Calculated properties

* rhombohedral Bi<sub>2</sub>Te<sub>3</sub>, Ti on the Bi site, with the pure elements as reservoirs: r²SCAN+rVV10 with HSE06 band edges (remark: not checked against measurements) midgap formation energy -1.08 eV, lowest-formation-energy charge state at midgap 1 e
* (0001) face of beta-Si<sub>3</sub>N<sub>4</sub> carrying 6.0 NH<sub>2</sub> sites and 6.0 NH sites per nm², band of the bend of CH bonded to two C (the 5th highest in wavenumber of 9 such; 2 modes per cell) at the reacting site after the step N-H* + SiPh(OMe)3 → N-SiPh(OMe)2* + MeOH, 1.5 nm² cell: rev-vdW-DF2 (remark: such values missed their lab check in r2SCAN+rVV10; the product may have lower forms) ω<sub>harm</sub> (intensity-weighted mean) 964 1/cm
* zinc-blende ZnS (F-43m), interstitial Mo, with the pure elements as reservoirs: HSE (remark: a lower state may be missing; a hybrid suits this metal reservoir poorly; not checked against measurements) midgap formation energy 4.26 eV, lowest-formation-energy charge state at midgap 2 e, E<sub>form</sub> at the VBM (q = +3) 0.08 eV, E<sub>form</sub> at the VBM (q = +2) 0.88 eV, E<sub>form</sub> at the VBM (q = +1) 2.57 eV, E<sub>form</sub> at the VBM (q = 0) 5.17 eV
* free-standing Hf<sub>0.5</sub>Zr<sub>0.5</sub>O<sub>2</sub> slab (parent phase: polar orthorhombic Pca21, orientation: (100), cation layers: 6), polar axis c, Hf and Zr in alternate planes, 1×2 cell, bare, doped with 2 La for Hf and 1 O vacancy per 51 Å² cell, dopants in the outermost cation layer at the face with the lower vacuum level before doping: r²SCAN+rVV10 (remark: not checked against measurements; the doped film is only metastable) mean doping-induced bond-vector change in cation layer 1 from the face with the higher pre-doping vacuum level 0.02 Å, mean doping-induced bond-vector change in cation layer 2 from the face with the higher pre-doping vacuum level 0.03 Å, mean doping-induced bond-vector change in cation layer 3 from the face with the higher pre-doping vacuum level 0.05 Å, mean doping-induced bond-vector change in cation layer 4 from the face with the higher pre-doping vacuum level 0.16 Å, mean doping-induced bond-vector change in cation layer 5 from the face with the higher pre-doping vacuum level 0.41 Å, mean doping-induced bond-vector change in cation layer 6 from the face with the higher pre-doping vacuum level 0.97 Å
* amorphous oxide with a metal composition of In:Ga:Zn = 2:3:1, O atom (bonded to 1 In, 1 Ga and 1 Zn; 3.05 Å from the defect) at an O vacancy with one H 6.0 Å away (charge -1; as H on metal; the missing O was bonded to 1 In and 2 Ga; the metals nearest to the vacant site are In at 2.0 Å, Zn at 2.3 Å, Ga at 2.5 Å, Ga at 3.0 Å and In at 3.1 Å): r²SCAN (remark: not checked against measurements; a learned potential made the glass; it may ionize in a larger cell; metals trap two of the electrons, and in HSE06 such forms are almost never as stable as charge +1; without the cell's charged background, about 0.2 eV higher per unit of positive charge; with the core hole its sign may differ) O 1s binding energy shift in the initial-state approximation, relative to the O mean in the pristine film -0.12 eV, defect-induced initial-state shift in the O 1s binding energy of the same atom 0.12 eV
* aqueous [GeF(H2O)2]⁺, trigonal pyramidal, singlet: ωB97M-V/SMD//B3LYP-D4 with 12 explicit outer waters total intrinsic atomic orbital (IAO) charge on the outer waters 0.42 e
* amorphous In-Ga-Zn oxide (In:Ga:Zn = 2:1:2), Ga atom (neighbours O at 1.81, 1.82 and 1.93 Å; H at 1.60 Å; nearest metal Ga at 3.05 Å; 1.6 Å from the defect) at an O vacancy holding one H (charge +1; as H on metal; the missing O was bonded to 1 In, 1 Ga and 1 Zn; nearest metals Ga at 1.7 Å, In at 2.3 Å, Zn at 2.4 Å, In at 3.3 Å and Zn at 3.3 Å): HSE06 on r²SCAN geometries (remark: such values missed their lab check; a learned potential made the glass) ⁷¹Ga quadrupolar coupling constant C_Q 24.5 MHz, η<sub>Q</sub> 0.48
* bare θ-TaN(0001), ending in Ta, ordered monolayer of the amine C12H27N (R-NH2 → RNH2*, R = dodecyl), 4.48 molecules per nm², 1 per cell: rev-vdW-DF2 (remark: this kind of calculation missed its lab check; such tilts were far too large) polar angle of the tail axis measured from the substrate normal 38 deg
* wurtzite GaN, Mn on the Ga site next to Al on the Ga site, charge +1, spin 3/2, about C1 symmetry, nucleus: Ga with 4 N at 1.94 to 2.00 Å, 3.2 Å from the atom with the most spin: DD-PBE0 on HSE06 geometries (remark: the isotropic part lacks core polarization) isotropic hyperfine parameter a(⁶⁹Ga) 26.3 MHz, b(⁶⁹Ga) (axial hf term, A∥ = a + 2b) 1.48 MHz
* CCHCHCC adsorbed on Ir(211) precovered with 3.7 O per nm², 1.09 nm² cell: rev-vdW-DF2 net charge of the adsorbed species by Bader analysis -0.62 e, ΔWF on adsorption -0.65 eV, highest harmonic vibrational frequency of the adsorbate 3089 1/cm
* amorphous InGaZnO4 with 6.9 OH per nm², band of the Ga-O stretch of OH bonded to Ga and W (mixed with the antisymmetric W-F stretch of F bonded to W; Ga-F stretch of F bonded to Ga and W; one mode per cell) at the reacting site before the step O-WF5* + H2O → O-WF4(OH)* + HF (earlier: WF6 binds at O-H and loses F as HF), 1.2 nm² cell: rev-vdW-DF2 (remark: such values missed their lab check in r2SCAN+rVV10; one small patch, and a learned potential made the glass) harmonic frequency 557 1/cm
* Si-Si bond scission of the silicon model cluster SiF<sub>3</sub>-SiF<sub>3</sub> by F⁻ in water, 3 further explicit waters, etchant at 1 mol/L, associative path: r²SCAN-D4/SMD//B3LYP-D4 (remark: this method missed its lab check) fourth-intermediate Gibbs energy measured from the separated reactants, with the bond broken and a new group on the center, 25 °C -30.4 kJ/mol, G(product complex) − G(separated reactants) at 25 °C -166.3 kJ/mol